the reactant complex of the gas-phase protolysis Cu(P(CH3)3)(acac) + HCl → Cu(P(CH3)3)Cl + Hacac, singlet; Hacac: acetylacetone (enol), acac: acetylacetonate by PW6B95-D3(BJ)//ωB97X-D3(BJ) (remark: not checked against measurements) => relative enthalpy ΔH at 298 K (isolated reactants taken as zero) -55.2 kJ/mol
gas-phase adduct of Mo(CH2CHCHCH2)2 with H2O preceding oxidative addition to form MoH(CH2CHCHCH2)2(OH), on the triplet surface by PBE0-D3(BJ)//ωB97X-D3(BJ) (remark: not checked against measurements) => relative enthalpy ΔH at 298 K (isolated reactants taken as zero) -26.1 kJ/mol
intermediate species formed as Pt(OH)F5 and H2O undergo gas-phase protonolysis to Pt(OH)2F4 and HF, triplet, whose only reacting bonds are the old Pt-F and the new H-F by r²SCAN-D4//ωB97X-D3(BJ) (remark: not checked against measurements; strong spin-orbit coupling is left out) => relative enthalpy ΔH at 298 K (isolated reactants taken as zero) 75.8 kJ/mol
reactant adduct of the vapor-phase abstraction step AlH(CH3)2 + Br → AlH(CH2)(CH3) + HBr, spin multiplicity 2 by PW6B95-D3(BJ)//ωB97X-D3(BJ) (remark: not checked against measurements) => relative enthalpy ΔH at 298 K (isolated reactants taken as zero) -131.4 kJ/mol
reactant complex of the gas-phase abstraction Ir(Me-amd)(CO)2 + CH3 → Ir(CH3NC(CH2)NCH3)(CO)2 + CH4, doublet; Me-amd: N,N'-dimethylacetamidinate by r²SCAN-D4//ωB97X-D3(BJ) (remark: not checked against measurements) => relative enthalpy ΔH at 298 K (isolated reactants taken as zero) -6.1 kJ/mol
reactant complex (RC) of the gas-phase abstraction reaction Sb(N(CH3)2)3 + OH → Sb(CH3NCH2)(N(CH3)2)2 + H2O, spin multiplicity 2 by PW6B95-D3(BJ)//ωB97X-D3(BJ) (remark: not checked against measurements) => relative enthalpy ΔH at 298 K (isolated reactants taken as zero) -154.2 kJ/mol
the product complex of the gas-phase ligand exchange TiBr4 + Ga(CH3)3 → Ti(CH3)Br3 + Ga(CH3)2Br, singlet by PBE0-D3(BJ)//ωB97X-D3(BJ) (remark: not checked against measurements) => relative enthalpy ΔH at 298 K (isolated reactants taken as zero) -50.5 kJ/mol
intermediate of the gas-phase ligand exchange WO2Cl2 + Al(N(CH3)2)3 → WO2(N(CH3)2)Cl + Al(N(CH3)2)2Cl, singlet state, old and new bonds both present by ωB97M-V//ωB97X-D3(BJ) (remark: not checked against measurements) => relative enthalpy ΔH at 298 K (isolated reactants taken as zero) -145.0 kJ/mol
pre-reactive complex in the gas-phase insertion reaction of TaBr5 with GeH2 to give Ta(GeH2Br)Br4, singlet spin state by ωB97M-V//ωB97X-D3(BJ) (remark: not checked against measurements) => relative enthalpy ΔH at 298 K (isolated reactants taken as zero) -115.5 kJ/mol
reactant complex of the gas-phase reaction Hf(CH3O)3Cp + SiH(OSiH3)3 → Hf(Si(OSiH3)3)(CH3O)3 + CpH, singlet; second reactant: a molecular model of a hydride; surface modeled: silica by PW6B95-D3(BJ)//ωB97X-D3(BJ) (remark: not checked against measurements) => relative enthalpy ΔH at 298 K (isolated reactants taken as zero) -57.7 kJ/mol
the product complex of the gas-phase ligand exchange Zr(N(CH3)2)4 + Si2H6 → ZrH(N(CH3)2)3 + CH3N(CH3)SiH2SiH3, singlet by PBE0-D3(BJ)//ωB97X-D3(BJ) (remark: not checked against measurements) => relative enthalpy ΔH at 298 K (isolated reactants taken as zero) -5.9 kJ/mol
the reactant complex of the gas-phase insertion IrH(CO)4 + SiCl2 → Ir(SiHCl2)(CO)4, singlet by PW6B95-D3(BJ)//ωB97X-D3(BJ) (remark: not checked against measurements) => relative enthalpy ΔH at 298 K (isolated reactants taken as zero) -20.7 kJ/mol
the reactant complex of the gas-phase ligand exchange HfHF3 + AlH3 → HfH2F2 + AlH2F, singlet by r²SCAN-D4//ωB97X-D3(BJ) (remark: not checked against measurements) => relative enthalpy ΔH at 298 K (isolated reactants taken as zero) -147.1 kJ/mol
reactant complex of the gas-phase reaction CoCp(CO)2 + Si(OCH3)(OSiH3)3 → Co(CH3O)(CO)2 + Si(OSiH3)3(cyclo[CHCHCHCHCH]), singlet; second reactant: a molecular model of a methoxy group; surface modeled: silica by PW6B95-D3(BJ)//ωB97X-D3(BJ) (remark: not checked against measurements) => relative enthalpy ΔH at 298 K (isolated reactants taken as zero) -32.3 kJ/mol
reactant complex (RC) for the ligand-exchange reaction GaH(CH3)2 + BH3 → GaH2(CH3) + BH2CH3 in the gas phase, singlet spin state by ωB97M-V//ωB97X-D3(BJ) (remark: not checked against measurements) => relative enthalpy ΔH at 298 K (isolated reactants taken as zero) -144.5 kJ/mol
the reactant complex of the gas-phase oxidative addition Ir(Me-amd)(CO) + CH3CH2I → Ir(Me-amd)(C2H5)I(CO), singlet; Me-amd: N,N'-dimethylacetamidinate by ωB97M-V//ωB97X-D3(BJ) (remark: not checked against measurements) => relative enthalpy ΔH at 298 K (isolated reactants taken as zero) -133.7 kJ/mol